Computed values

Task: estimate the r²SCAN + T-matrix and Boltzmann transport result for Cr<sub>Al</sub> in B3 aluminum arsenide (1 × 10^20 defects per cm^3, each with charge -1 and 4 unpaired electrons, no phonon scattering by free carriers) (remark: this method missed its lab check on dopants that give free carriers; leaves out scattering by the defect's spin or reorientation).
Answer: mean phonon-defect scattering rate from the mass change alone (0.5 THz) 0.0018 ns⁻¹, mean phonon-defect scattering rate from the mass change alone (1 THz) 0.033 ns⁻¹, mean phonon-defect scattering rate from the mass change alone (1.5 THz) 0.22 ns⁻¹, mean phonon-defect scattering rate from the mass change alone (2 THz) 1.2 ns⁻¹, mean phonon-defect scattering rate from the mass change alone (3 THz) 9.7 ns⁻¹ and mean phonon-defect scattering rate from the mass change alone (4 THz) 6.1 ns⁻¹

Q: What does rev-vdW-DF2 give for Mo((CH3)3CN)2Cl2 adsorbed on Mo(110) precovered with 6.8 Cl per nm² (1.75 nm² cell) (remark: this method missed its lab check on clean surfaces; a ligand has nearly left the adsorbed molecule; an adsorbed state may be short-lived; it may split as it lands)?
A: The change in adsorption energy from the clean surface (positive if weaker) is 3.56 eV.

Task: estimate the r²SCAN with HSE06 band edges + a hydrogenic model with r²SCAN's band mass result for Li on Ga's site in Ga7AlAs8 (F-43m) (an ordered alloy, on the 24g site with 4 As neighbours at a mean 2.46 Å) (remark: spin-orbit coupling matters here, and is left out).
Answer: transition level above valence band (0/-1) 0.04 eV, transition level below conduction band (0/-1) 1.45 eV, transition level above valence band (-1/-2) 0.14 eV and transition level below conduction band (-1/-2) 1.34 eV

Task: estimate the RPBE//r²SCAN+rVV10 result for the reaction Pd(NMe3)* + 2 Cl* → Pd vacancy + PdCl2(NMe3)(g) at a top Pd atom (originally bonded to 4 Cl) on α-phase PdCl<sub>2</sub>(110) (simulation cell with a 1.55 nm² cross-section parallel to the surface) (remark: not checked against measurements; a state may be metastable).
Answer: desorption energy of the etch product 1.13 eV

Q: What does PBEsol on HSE06 geometries give for Pt<sub>Zn</sub> in zincite (zinc(II) oxide) (charge -1, spin 1/2, about Cs symmetry, nucleus: O with 4 Zn at 1.96 to 1.99 Å, 3.09 Å from the atom with the most spin)?
A: The isotropic ¹⁷O hyperfine coupling a is -46.7 MHz, the axial ¹⁷O hyperfine coupling b (A∥ = a + 2b) is -7.00 MHz, the quadrupole coupling eQVzz/h of ¹⁷O is 0.57 MHz and the net spin on the atom (in its Voronoi cell) is 0.052 electrons.

Task: estimate the PBEsol ΔSCF on r²SCAN+rVV10 geometries result for a surface Ru atom (bonded to 9 Ru, and to 2 C and 2 Co of the adsorbate; 0.2 Å above the adsorbate-free surface's top heavy atom) beside intact adsorbed dicobalt hexacarbonyl tert-butylacetylene on clean Ru(0001) (surface concentration Γ = 0.63 nm⁻²) (remark: its lab check passed, but had no case like this; partly dissociated, with a bond stretched by over 18%).
Answer: core-level Ru 3d5/2 binding energy (from the Fermi level, calibrated to one measured line) 279.87 eV and core-level Ru 3d5/2 binding-energy shift (relative to the substrate's own line) -0.13 eV

Task: estimate the TASK result for zinc on the hafnium site near the interface of a-HfO<sub>2</sub> on a-InGa<sub>3</sub>Zn<sub>2</sub>O<sub>8</sub> (5.6 Å deep in the a-HfO<sub>2</sub> layer measured from interface 2, bonded to 7 O) (remark: one site in one model; includes a wider rearrangement of the stack; involves a charge at which the stack's own anions bond to each other; not converged with the cell's size; the same calculation in HSE06 missed its lab check).
Answer: effective correlation energy U (charge +1) -0.44 eV, effective correlation energy U (charge 0) 0.73 eV and effective correlation energy U (charge -1) -0.12 eV

Task: estimate the LC-ωPBE result for a Si dangling bond (backed by three Si, a model of the Pb1 centre) near the interface of SiO<sub>2</sub> on a Si(001) substrate (model #2) (1.1 Å into the Si from interface 2, total charge 0, reaction: Si• + H2O → Si-OH + H) (remark: one path at one site in one model; the released atom ends up bonded, not free; not checked against measurements).
Answer: energy of the initial state relative to the neutral dangling bond alone and H2O in the gas 0.22 eV, energy of the transition state relative to the neutral dangling bond alone and H2O in the gas 1.38 eV and energy of the final state relative to the neutral dangling bond alone and H2O in the gas 0.44 eV

Task: estimate the HSE06 on r²SCAN geometries result for an O atom (bonded to 3 Ga; 3.01 Å from the defect) at an O vacancy (charge 0; the missing O was bonded to 2 Ga and 1 Zn; nearest metals Ga at 1.5 Å, Ga at 1.6 Å, Zn at 1.6 Å, Zn at 3.7 Å and Ga at 3.8 Å) in amorphous Ga-Zn oxide (Ga:Zn = 2:1) (remark: such values missed their lab check; a learned potential made the glass).
Answer: quadrupole coupling C_Q of ¹⁷O 4.71 MHz

Q: What does G0W0@ωB97X-D3(BJ)//ωB97X-D3(BJ) give for gaseous ZrCl3(O2CH) (name: trichloro(formato)zirconium) (remark: not checked against measurements)?
A: The binding energy of occupied level 1 (counted from the highest, with levels of like energy grouped) is 11.8 eV, the binding energy of occupied level 2 (counted from the highest, with levels of like energy grouped) is 12.2 eV, the binding energy of occupied level 3 (counted from the highest, with levels of like energy grouped) is 12.4 eV, the binding energy of occupied level 4 (counted from the highest, with levels of like energy grouped) is 12.5 eV, the binding energy of occupied level 5 (counted from the highest, with levels of like energy grouped) is 12.6 eV and the binding energy of occupied level 6 (counted from the highest, with levels of like energy grouped) is 12.7 eV.

Task: estimate the HSE06 on r²SCAN geometries result for an O atom (bonded to 1 In, 1 Ga and 1 Zn at 1.82 to 2.14 Å) (the higher in coupling of 2 such) in amorphous In-Ga-Zn oxide (In:Ga:Zn = 3:2:1) (defect-free, quenched sample 6) (remark: such values missed their lab check; a learned potential made the glass; the sign means little, as η is near 1).
Answer: quadrupole coupling C_Q of ¹⁷O 4.75 MHz

Q: What does LAK on r²SCAN geometries give for an O atom (bonded to 4 In; 3.06 Å from the defect) at an O vacancy holding two H (charge 0; as two H on metals; the missing O was bonded to 3 In; nearest metals In at 1.8 Å, In at 2.2 Å, In at 2.3 Å, In at 3.1 Å and In at 3.3 Å) in amorphous In-Zn-O with In:Zn = 5:1 (remark: such values missed their lab check; a learned potential made the glass; includes a lasting rearrangement of the glass)?
A: The quadrupole coupling C_Q of ¹⁷O is -2.53 MHz.

Task: estimate the r²SCAN+rVV10 result for N,Cl-codoped polar orthorhombic ZrO<sub>2</sub> (Pca2_1) with N on 3.12% and Cl on 3.12% of the anion sites (no applied stress, Zr<sub>32</sub>O<sub>60</sub>N<sub>2</sub>Cl<sub>2</sub> model cell, single-domain crystal, axis convention: 1 the longest axis, 3 parallel to P on the fluorite-referenced branch) (remark: not checked against measurements).
Answer: elastic constant C44 81 GPa, elastic constant C55 84 GPa and elastic constant C66 117 GPa

Task: estimate the r2SCAN meta-GGA result for O-deficient, La-doped monoclinic ZrO<sub>2</sub> (P21/c), 6.25% of cation sites holding La and 1.56% of O sites empty for charge neutrality (on a (001) polar-phase template at -3% epitaxial strain, in its own energetically favored orientation, one Zr<sub>30</sub>La<sub>2</sub>O<sub>63</sub> quasirandom configuration) (remark: not checked against measurements).
Answer: energy relative to the polar Pca21 film -13.0 meV per formula unit

Q: What does DD-PBE0 on HSE06 geometries give for N<sub>O</sub>–Ca<sub>Hf</sub> in monoclinic hafnia (charge +1, spin 1, on the O site with 3 Hf at a mean 2.08 Å, about C1 symmetry, nucleus: Hf with 7 O at 2.06 to 2.30 Å and 1 N at 2.93 Å, 2.93 Å from the atom with the most spin)?
A: The net spin on the atom (in its Voronoi cell) is 0.006 electrons.

Task: estimate the r2SCAN meta-GGA result for an added La atom in a-Zr<sub>2</sub>Al<sub>2</sub>O<sub>7</sub> (charge state +3, ground-state site in each structural model, averaged over models) (remark: this method missed its lab check; a learned potential made the glass).
Answer: distance from La to its nearest atom 2.33 Å

Q: What does PBEsol ΔSCF on HSE06 geometries give for an O atom (bonded to 1 Al at 1.76 Å and 2 Zr at 2.00 to 2.39 Å; 2.1 Å from the defect's centre; 0.4 Å into the amorphous ZrO2 from the interface) at an O vacancy (charge +1; spin moment 1 μB; 0.5 Å into the amorphous Al2O3 from the interface) in a stack of amorphous ZrO2 on amorphous Al2O3 (remark: atoms' shifts narrowly missed their lab check; one small model of the interface)?
A: The initial-state part of the O 1s shift (relative to the mean line inside the amorphous ZrO2 without the defect) is 0.41 eV and the final-state (screening) part of the O 1s shift (relative to the mean line inside the amorphous ZrO2 without the defect) is 0.37 eV.

Task: estimate the result of a mean-field microkinetic model on optB88-vdW//rev-vdW-DF2 (worse than guessing on published processes) for thermal (plasma-free) ALD of Ir on Ir(100), Ir(acac)(CO)<sub>2</sub> + O<sub>3</sub> chemistry (doses: 10 Pa for 2 s then 100 Pa for 10 s, with 5 s purges, acac: acetylacetonate) (remark: this model missed its lab check; the model has no sink for the precursor's carbon, so any that stays limits growth; no sign that the precursor is stable; near this end, the outcome rests on a by-product's vapour pressure, which is very unsure).
Answer: highest temperature of the ALD window (scanned from 50 to 400 °C) 400 °C

Q: What does HSE06 on r²SCAN+rVV10 geometries give for AlN in the flat-layer P6_3/mmc-type hexagonal structure (planarity imposed), with Be on 8.33% and Si on 8.33% of cation sites (zero stress, one Al<sub>40</sub>Be<sub>4</sub>Si<sub>4</sub>N<sub>48</sub> special quasirandom structure (SQS)) (remark: not checked against measurements)?
A: The highest filled level relative to the wurtzite phase's (aligned at the anions) is 1.05 eV and the lowest empty level relative to the wurtzite phase's (aligned at the anions) is 0.23 eV.

Q: What does transition-state theory on PBEsol give for a Bi adatom on Zr(0001) (remark: the same calculation in r2SCAN+rVV10 missed its lab check on barriers)?
A: The rate per path of hopping in the easiest direction (25 °C) is 6.1e+10 s⁻¹.

Task: estimate the optB88-vdW on rev-vdW-DF2 geometries result for an ordered monolayer of the carboxylic acid C7H6O2 (R-COOH → RCOO* + H*, R = phenyl, H* on a surface anion) on adsorbate-free hexagonal-phase La<sub>2</sub>O<sub>3</sub>(0001) (surface density 2.99 molecules per nm², 2 in each cell) (remark: this kind of calculation missed its lab check; such changes were mostly too negative; includes a rearrangement of the surface).
Answer: change in work function on coating (the step in the vacuum level, with no band bending) -0.98 eV

Task: estimate the harmonic transition-state theory on RPBE//rev-vdW-DF2 result for the reaction CH3OH* → CH3O* + H* on Rh(111) precovered with 11.9 F per nm² (1.01 nm² cell).
Answer: log10 of the forward rate constant in s⁻¹ (200 °C) -7.5, log10 of the forward rate constant in s⁻¹ (300 °C) -3.8, log10 of the forward rate constant in s⁻¹ (400 °C) -1.2, log10 of the backward rate constant in s⁻¹ (300 °C, per site at unit coverages) 9.9 and log10 of the reaction probability per collision from the gas (300 °C, if the layer doesn't block it) -17.6

Task: estimate the RPBE//rev-vdW-DF2 result for C–SiH bond scission in cyclo[CH(SiH)CHCHCHCH]* giving (Cp)* + SiH* on Mo/Si-terminated tetragonal MoSi<sub>2</sub>(110).
Answer: activation barrier from the adsorbed reactant 0.57 eV

Q: What does HSE06 ΔSCF on r²SCAN+rVV10 geometries give for a surface O atom (bonded to Si, and to Hf of the adsorbate; 1.5 Å above the adsorbate-free surface's top heavy atom) beside the adsorbed product of the step Hf(NEtMe)4 → Hf(NEtMe)3* + NEtMe* on bare α-quartz SiO2(0001), closed by siloxane bridges (coverage 0.70 per nm²) (remark: its lab check passed, but had no case like this; the product may have lower forms)?
A: The core-level O 1s binding energy (from the vacuum level of the adsorbate-free surface, calibrated to one measured line) is 535.58 eV and the core-level O 1s binding-energy shift (relative to the substrate's own line) is -2.72 eV.

Task: estimate the HISS result for N on Si's site with added H near the interface of pseudomorphic Si0.5Ge0.5 on Si(001) (d<sub>int</sub> = 3.1 Å (in Si, from interface #1)) (remark: one site in one model; shallow levels aren't counted).
Answer: stable charge across the gap of Si0.5Ge0.5 0.00 e

Q: What does r²SCAN on HSE06 geometries give for Na<sub>Mg</sub>–N<sub>O</sub> in rock-salt magnesia (charge -1, spin 1/2, about C4v symmetry, nucleus: O with 5 Mg at 2.00 to 2.09 Å and 1 Na at 2.22 Å, 3.11 Å from the atom with the most spin, mean of 4 alike) (remark: in a test radical the isotropic part was over 25% off the all-electron value)?
A: The isotropic ¹⁷O hyperfine coupling a is -3.25 MHz and the axial ¹⁷O hyperfine coupling b (A∥ = a + 2b) is -2.42 MHz.

Task: estimate the rev-vdW-DF2 result for the reaction NiCp2(g) + 43/2 O3(g) → Ni(s) + 10 CO2(g) + 7/2 H2(g) + 43/2 O2(g) + 3/2 H2O(g) (remark: this method missed its lab check, putting depositions too far uphill).
Answer: electronic reaction energy -73.44 eV, reaction free energy with each gas at 1 bar (200 °C) -82.79 eV, reaction free energy with each gas at 1 bar (300 °C) -84.71 eV and reaction free energy with each gas at 1 bar (400 °C) -86.59 eV

Q: What does LAK on r²SCAN geometries give for Be-doped 3C-SiC (F-43m, 7.6×10²⁰ cm⁻³, 1.56% of Si sites substituted) (ordered neutral dopants, r2SCAN lattice parameters of the pristine host, site symmetry 3m, spin-orbit coupling neglected) (remark: not checked against measurements; another form is close in energy, and other methods may prefer it)?
A: The Fermi level below the valence band edge (undoped host with as many holes in rigid bands) is 0.099 eV and the density of states at the Fermi level (undoped host with as many holes in rigid bands) is 1.1e+22 per eV per cm³.

Q: What does LAK on r²SCAN geometries give for a Zn atom (bonded to 4 O; 3.10 Å from the defect) at interstitial H (charge -1; as a hydroxyl; nearest metals Zn at 2.5 Å, Zn at 2.6 Å, In at 2.8 Å, Ga at 2.9 Å and Zn at 3.1 Å) in amorphous InGaZnO4 of low density (5.24 g/cm³) (remark: such values missed their lab check; a learned potential made the glass; the structure isn't a minimum in HSE06; metals trap two of the electrons, and in HSE06 such forms are almost never as stable as charge +1)?
A: The quadrupole coupling C_Q of ⁶⁷Zn is 12.5 MHz.

Q: What does r2SCAN meta-GGA give for a Zn atom (bonded to 4 O; 3.97 Å from the defect) at an O vacancy (charge 0; the missing O was bonded to 1 In and 3 Zn; nearest metals Zn at 1.3 Å, Zn at 1.5 Å, Zn at 2.1 Å, In at 2.6 Å and In at 3.4 Å) in amorphous In-Zn-O with In:Zn = 1:5 (remark: such values missed their lab check; a learned potential made the glass; includes a lasting rearrangement of the glass)?
A: The quadrupole coupling C_Q of ⁶⁷Zn is 23.5 MHz and the field-gradient asymmetry η is 0.43.

Q: What does ωB97M-V/SMD//B3LYP-D4 give for aqueous Si-O scission with H<sub>3</sub>PO<sub>4</sub> as the etching species (Si(OSiH<sub>3</sub>)F<sub>2</sub>-OSiH<sub>3</sub> cluster for SiO<sub>2</sub>) (plus 4 explicit H2O, etchant conc. 1 M, proceeding associatively) (remark: this method missed its lab check)?
A: The Gibbs energy of the reactant complex relative to the separated reactants (25 °C) is 29.1 kJ/mol, the Gibbs energy of the first transition state relative to the separated reactants (Si-O forms, 25 °C) is 48.2 kJ/mol, the Gibbs energy of the first intermediate relative to the separated reactants (adduct, 25 °C) is 30.0 kJ/mol, the Gibbs energy of the second intermediate relative to the separated reactants (adduct, 25 °C) is 48.3 kJ/mol, the Gibbs energy of the third transition state relative to the separated reactants (Si-O breaks, 25 °C) is 55.5 kJ/mol and the Gibbs energy of the product complex relative to the separated reactants (25 °C) is 45.8 kJ/mol.

Task: estimate the r²SCAN+rVV10 result for a shorted capacitor of polar (Pca21) Hf0.5Zr0.5O2 (001) on Ti-ended TiN(111) and under Ta-ended TaN(111) (8 cation planes thick, ordered alloy, rock-salt TiN and rock-salt TaN strained to fit the film, abrupt single-domain model, polarization counted from cubic fluorite) (remark: not checked against measurements; an electrode reconstructed; such voltages were far off in lab checks, mostly with the wrong sign).
Answer: built-in voltage (top electron barrier minus bottom, at zero displacement field) 0.71 V